First-principles data

Within GLLB-SC, orthorhombic hafnium zirconium oxide HfZrO4 [Cmmm] (biaxial ε∥ = +1%, (001) plane) (remark: doubtful) is found to have an electron band mass of 1.00 mₑ.